Computed values

A 2D slab of NbW2S3Te3 [Cm] (2L) was studied in r2SCAN+rVV10, where its computed energy band gap equals 0.00 eV.

Within GGA-PBEsol, a (100)-oriented surface of Hf2Ga2Al intermetallic [Fdd2] (7.0 Å thick) is found to have a computed energy band gap of 0.00 eV.

zirconium niobium telluride (ZrNbTe4) [C2/m] was studied in rev-vdW-DF2, where its computed energy band gap equals 0.00 eV.

Within vdW-DF3-opt2, Ti3Nb2Ru5 intermetallic [P4/mmm] is found to have a computed energy band gap of 0.00 eV.